Simulation summary

formula; symmetry; case; theory; result
ordered In0.5Ga0.5Se; Pmm2; freestanding sheet, 2 layers; HSE06+D3; "avg. NN distance r_NN 2.512 Å; distance between the outermost atomic planes 13.69 Å; average layer spacing d_avg 8.445 Å"
Cu2GeSe3; Cmc21; (100) surface, 5.8 Å film; HSE06; "avg. NN distance r_NN 2.352 Å; slab thickness d between the centres of the outermost atoms 4.082 Å; separation of the closest pair of atoms 2.328 Å"
ordered Hf0.75Zr0.25C(110) surface; P4/mmm; 9.2 Å film; r2SCAN; "avg. NN distance r_NN 2.276 Å; slab thickness d between the centres of the outermost atoms 7.008 Å; separation of the closest pair of atoms 2.223 Å"
NbRu3(100) surface; I4/mmm; 7.7 Å film; r2SCAN; "avg. NN distance r_NN 2.610 Å; slab thickness d between the centres of the outermost atoms 5.631 Å; separation of the closest pair of atoms 2.551 Å"
GdFeO3-type bismuth manganite(001) surface; -; 8.1 Å film; r2SCAN; "avg. NN distance r_NN 1.983 Å; slab thickness d between the centres of the outermost atoms 7.197 Å; separation of the closest pair of atoms 1.861 Å"
Rh5Ni; -; slab model of the (110) surface, about 8 Å thick ({100} on the underlying cubic axes), with Co for the outermost Ni; PBEsol; "avg. NN distance r_NN 2.544 Å; distance between the outermost atomic planes 5.565 Å; nearest-neighbor distance between a substituted site and the rest of the film 2.459 Å"
RbNa2SbO4(100) surface; I-42m; 8.9 Å film; HSE06; "avg. NN distance r_NN 2.095 Å; slab thickness d between the centres of the outermost atoms 7.895 Å; separation of the closest pair of atoms 1.860 Å"
Mg3Ga(11-20) surface; P-6m2; 6.4 Å film; r2SCAN; "avg. NN distance r_NN 2.858 Å; slab thickness d between the centres of the outermost atoms 4.678 Å; separation of the closest pair of atoms 2.739 Å"
Rb2CaBr4; C2/m; (110) surface, 8.2 Å film; HSE06; "avg. NN distance r_NN 2.970 Å; slab thickness d between the centres of the outermost atoms 7.159 Å; separation of the closest pair of atoms 2.802 Å"
ordered InP0.5Sb0.5(010) surface; P2_1/m; 8.3 Å film; r2SCAN; "avg. NN distance r_NN 2.718 Å; slab thickness d between the centres of the outermost atoms 6.144 Å; separation of the closest pair of atoms 2.577 Å"
Au2Ag(001) surface; I4/mmm; 12.3 Å film; r2SCAN; "avg. NN distance r_NN 2.895 Å; slab thickness d between the centres of the outermost atoms 10.32 Å; separation of the closest pair of atoms 2.890 Å"
Nb2W(001) surface; I4/mmm; 4.9 Å film; r2SCAN; "avg. NN distance r_NN 2.708 Å; slab thickness d between the centres of the outermost atoms 2.893 Å; separation of the closest pair of atoms 2.708 Å"
ScAgF4(010) surface; P2_1/c; 5.2 Å film; PBEsol; "avg. NN distance r_NN 2.024 Å; slab thickness d between the centres of the outermost atoms 4.038 Å; separation of the closest pair of atoms 1.951 Å"
RbTlS; P3m1; (11-20) surface, 10.7 Å film; HSE06; "avg. NN distance r_NN 2.889 Å; slab thickness d between the centres of the outermost atoms 9.210 Å; separation of the closest pair of atoms 2.642 Å"
Y3Sb2S(10-10) surface; P-3m1; 10.8 Å film; r2SCAN; "avg. NN distance r_NN 2.849 Å; slab thickness d between the centres of the outermost atoms 10.09 Å; separation of the closest pair of atoms 2.623 Å"
Nb5Cr4Al(110) surface; P4/mmm; 8.8 Å film; r2SCAN; "avg. NN distance r_NN 2.580 Å; slab thickness d between the centres of the outermost atoms 7.080 Å; separation of the closest pair of atoms 2.481 Å"
Ti4CuGaN2(11-20) surface; P-6m2; 7.4 Å film; r2SCAN; "avg. NN distance r_NN 2.135 Å; slab thickness d between the centres of the outermost atoms 5.956 Å; separation of the closest pair of atoms 1.927 Å"
Pd4Au4Ag; -; slab model of the (100) surface, about 8 Å thick (on the ordered crystal's own axes), with Li for the outermost Au; PBEsol; "avg. NN distance r_NN 2.629 Å; distance between the outermost atomic planes 6.829 Å; nearest-neighbor distance between a substituted site and the rest of the film 2.527 Å"
Li2AuSn2(001) surface; I4_1/amd; 9.8 Å film; r2SCAN; "avg. NN distance r_NN 2.725 Å; slab thickness d between the centres of the outermost atoms 8.028 Å; separation of the closest pair of atoms 2.696 Å"
Pd5Ni7(100) surface; C2/m; 11.7 Å film; r2SCAN; "avg. NN distance r_NN 2.503 Å; slab thickness d between the centres of the outermost atoms 10.41 Å; separation of the closest pair of atoms 2.439 Å"
Ni2AuIn4; R-3m; (10-11) surface, 10.7 Å film; r2SCAN; "avg. NN distance r_NN 2.608 Å; slab thickness d between the centres of the outermost atoms 9.346 Å; separation of the closest pair of atoms 2.577 Å"
Au8InSn2; C2/m; (100) surface, 22.1 Å film; PBEsol; "avg. NN distance r_NN 2.860 Å; slab thickness d between the centres of the outermost atoms 20.95 Å; separation of the closest pair of atoms 2.822 Å"
CsLi2Sb(100) surface; Pmmn; 4.8 Å film; HSE06; "avg. NN distance r_NN 2.904 Å; slab thickness d between the centres of the outermost atoms 3.163 Å; separation of the closest pair of atoms 2.596 Å"
NiSi2P3(100) surface; Imm2; 3.5 Å film; r2SCAN; "avg. NN distance r_NN 2.214 Å; slab thickness d between the centres of the outermost atoms 3.114 Å; separation of the closest pair of atoms 2.180 Å"
YHf4Ru5(110) surface; P4/mmm; 6.9 Å film; r2SCAN; "avg. NN distance r_NN 2.729 Å; slab thickness d between the centres of the outermost atoms 5.171 Å; separation of the closest pair of atoms 2.645 Å"
CrRu5(010) surface; Cm; 8.0 Å film; PBEsol; "avg. NN distance r_NN 2.489 Å; slab thickness d between the centres of the outermost atoms 6.557 Å; separation of the closest pair of atoms 2.318 Å"
CsGeTaS5; P-1; (010) surface, 13.2 Å film; HSE06; "avg. NN distance r_NN 2.386 Å; slab thickness d between the centres of the outermost atoms 15.46 Å; separation of the closest pair of atoms 2.107 Å"
CsLaTe2(11-20) surface; R-3m; 4.7 Å film; HSE06; "avg. NN distance r_NN 3.276 Å; slab thickness d between the centres of the outermost atoms 2.883 Å; separation of the closest pair of atoms 3.074 Å"
Sc4Pd2NiZn(11-20) surface; R-3m; 9.2 Å film; r2SCAN; "avg. NN distance r_NN 2.663 Å; slab thickness d between the centres of the outermost atoms 7.149 Å; separation of the closest pair of atoms 2.568 Å"
V3WRu2; -; slab model of the (010) surface, about 13 Å thick ({110} on the underlying cubic axes), with Mn for the outermost Ru; PBEsol; "avg. NN distance r_NN 2.484 Å; distance between the outermost atomic planes 10.50 Å; nearest-neighbor distance between a substituted site and the rest of the film 2.266 Å"
MgTiAu4(010) surface; Cmmm; 17.2 Å film; r2SCAN; "avg. NN distance r_NN 2.781 Å; slab thickness d between the centres of the outermost atoms 15.89 Å; separation of the closest pair of atoms 2.759 Å"
ordered GaTe0.5Se0.5; C2/m; freestanding sheet, 1 layer; r²SCAN+D3(BJ); "avg. NN distance r_NN 2.490 Å; distance between the outermost atomic planes 5.048 Å; cell length a 3.924 Å; lattice parameter b 6.759 Å"